Simulation summary

When Al substituting for Mo in beta-MoB2 (R-3m) (1 in 8) is calculated with r2SCAN+SOC, the energy of substitution is 1.59 eV.

We ran LDA on a Li substitutional on Mg (Li_Mg) (12-fold site) in Mg₂ScCu (C2/m) (on 1 of 16 sublattice sites) (remark: doubtful: it includes the strain energy of another functional's geometry) and found that its energy of substitution is 0.30 eV.